Computed values

- o-HfO2 (space group Pca21), Ti substitutional on Hf next to an O vacancy defect, charge -2, spin 1, on the O site with 4 Hf at a mean 2.18 Å, about C1 symmetry, nucleus: O with 2 Hf at 2.04 Å and 1 Ti at 2.19 Å, 2.19 Å from the atom with the most spin: PBEsol on HSE06 geometries (remark: the electron may be partly the host's own) isotropic hyperfine interaction with the oxygen-17 nucleus 2.74 MHz, anisotropic ¹⁷O hyperfine coupling constant b (A∥ = a + 2b) 0.47 MHz, Voronoi spin population of the atom 0.025 electrons
- baddeleyite (ZrO2), Ge substitutional on Zr next to an Y substitutional on Zr, charge 0, spin 1/2, about C1 symmetry, nucleus: O with 3 Zr at 2.12 to 2.18 Å and 1 O at 2.20 Å, with the most spin: DD-PBE0 on HSE06 geometries (remark: a lower, rearranged state exists) isotropic hyperfine interaction with the oxygen-17 nucleus -59.3 MHz, anisotropic ¹⁷O hyperfine coupling constant b (A∥ = a + 2b) -83.9 MHz, ¹⁷O quadrupolar coupling constant CQ -7.81 MHz, Voronoi spin population of the atom 0.519 electrons
- α-Al2O3, Hf substitutional on Al next to a Si substitutional on Al, charge -1, spin 1/2, about C3 symmetry, nucleus: O with 4 Al at 1.86 to 1.98 Å, 3.0 Å from the atom with the most spin, mean of 3 alike: HSE (remark: this charge is never the stable one) isotropic hyperfine interaction with the oxygen-17 nucleus -33.8 MHz, anisotropic ¹⁷O hyperfine coupling constant b (A∥ = a + 2b) -3.46 MHz, ¹⁷O quadrupolar coupling constant CQ 2.35 MHz, η 0.42, Voronoi spin population of the atom 0.042 electrons, local s-channel spin population (PAW-sphere projection) 0.004 electrons
- alpha-quartz SiO2 (space group P3221), Ge substitutional on Si next to a Cu interstitial defect, charge +2, spin 1/2, about C1 symmetry, nucleus: O with 1 Si at 1.68 Å, 1 Ge at 1.78 Å and 1 Cu at 2.16 Å, 2.16 Å from the atom with the most spin: r2SCAN on HSE06 geometries (remark: in a test radical the isotropic part was over 25% off the all-electron value) isotropic hyperfine interaction with the oxygen-17 nucleus -32.5 MHz, anisotropic ¹⁷O hyperfine coupling constant b (A∥ = a + 2b) -9.64 MHz
- ordered Hf0.5Zr0.5O2 (space group Pc), Al substitutional on Hf next to an Y substitutional on Hf, polar orthorhombic phase, Hf and Zr in alternate (001) planes, charge -1, spin 1/2, about C1 symmetry, nucleus: O with 1 Al at 1.90 Å, 1 Zr at 2.33 Å and 1 Y at 2.56 Å, with the most spin: DD-PBE0 on HSE06 geometries (remark: this charge is never the stable one) isotropic hyperfine interaction with the oxygen-17 nucleus -46.1 MHz, anisotropic ¹⁷O hyperfine coupling constant b (A∥ = a + 2b) -107 MHz, ¹⁷O quadrupolar coupling constant CQ -11.3 MHz, Voronoi spin population of the atom 0.699 electrons
- MgO (space group Fm-3m), Li on Mg's site next to Na on Mg's site, charge -1, spin 1/2, about Cs symmetry, nucleus: O with 5 Mg at 2.07 to 2.10 Å and 1 Li at 2.14 Å, 3.07 Å from the atom with the most spin, mean of 2 alike: PBEsol on HSE06 geometries (remark: HSE06, which gave the structure, may spread the hole too far) isotropic hyperfine interaction with the oxygen-17 nucleus -0.78 MHz, anisotropic ¹⁷O hyperfine coupling constant b (A∥ = a + 2b) -4.97 MHz, ¹⁷O quadrupolar coupling constant CQ -0.74 MHz, Voronoi spin population of the atom 0.031 electrons
- rutile TiO2 (space group P42/mnm), Ru on Ti's site, charge +1, spin 3/2, about D2h symmetry, nucleus: O with 3 Ti at 1.94 to 1.99 Å, 4.57 Å from the atom with the most spin, mean of 8 alike: DD-PBE0 on HSE06 geometries isotropic hyperfine interaction with the oxygen-17 nucleus -0.11 MHz, anisotropic ¹⁷O hyperfine coupling constant b (A∥ = a + 2b) -0.28 MHz, Voronoi spin population of the atom 0.004 electrons
- α-quartz GeO2 (space group P3121), N substitutional on O next to an Y substitutional on Ge, charge 0, spin 1, about C1 symmetry, nucleus: O with 2 Ge at 1.74 Å, 3.03 Å from the atom with the most spin: HSE isotropic hyperfine interaction with the oxygen-17 nucleus -4.12 MHz, anisotropic ¹⁷O hyperfine coupling constant b (A∥ = a + 2b) -1.07 MHz, ¹⁷O quadrupolar coupling constant CQ -7.64 MHz, η 0.62, Voronoi spin population of the atom 0.012 electrons, local s-channel spin population (PAW-sphere projection) 0.001 electrons
- monoclinic Ga2O3, Nb substitutional on Ga, charge +1, spin 1/2, on the Ga site with 6 O at a mean 2.00 Å, about Cs symmetry, nucleus: O with 2 Ga at 1.85 to 1.97 Å and 1 Nb at 2.00 Å, 2.0 Å from the atom with the most spin, mean of 2 alike: HSE isotropic hyperfine interaction with the oxygen-17 nucleus 4.42 MHz, anisotropic ¹⁷O hyperfine coupling constant b (A∥ = a + 2b) -4.65 MHz, ¹⁷O quadrupolar coupling constant CQ -3.10 MHz, η 0.87, Voronoi spin population of the atom 0.042 electrons, local s-channel spin population (PAW-sphere projection) -0.001 electrons
- zircon-type HfSiO4, N substitutional on O next to a P substitutional on Si, charge +1, spin 1/2, about Cs symmetry, nucleus: O with 1 Si at 1.63 Å and 2 Hf at 2.11 to 2.31 Å, 2.8 Å from the atom with the most spin, mean of 2 alike: DD-PBE0 on HSE06 geometries isotropic hyperfine interaction with the oxygen-17 nucleus -7.33 MHz, anisotropic ¹⁷O hyperfine coupling constant b (A∥ = a + 2b) -4.03 MHz, Voronoi spin population of the atom 0.022 electrons
- ZnO, Ir substitutional on Zn, charge +1, spin 1, about Cs symmetry, nucleus: O with 3 Zn at 1.96 to 1.99 Å and 1 Ir at 2.14 Å, 2.14 Å from the atom with the most spin: HSE isotropic hyperfine interaction with the oxygen-17 nucleus -50.9 MHz, anisotropic ¹⁷O hyperfine coupling constant b (A∥ = a + 2b) -9.03 MHz, ¹⁷O quadrupolar coupling constant CQ 2.19 MHz, η 0.78, Voronoi spin population of the atom 0.195 electrons, local s-channel spin population (PAW-sphere projection) 0.012 electrons